Simulation summary

A W interstitial (W_i) in TiN (titanium nitride) [Fm-3m, No. 225] was studied in PBEsol on r2SCAN geometries (remark: not checked against measurements), where its heat of solution of W from bulk tungsten equals 11.59 eV.

the reaction AlH3(N(CH3)3)* → AlH2(N(CH3)3)* + H* on Al/Ni-terminated NiAl(110) precovered with 2.4 acac per nm² (1.64 nm² cell, acac: acetylacetonate) was studied in RPBE//rev-vdW-DF2, where its activation energy (Ea) relative to the adsorbed reactant state equals 0.26 eV and its saddle-point energy with respect to the gaseous reactant equals 0.35 eV.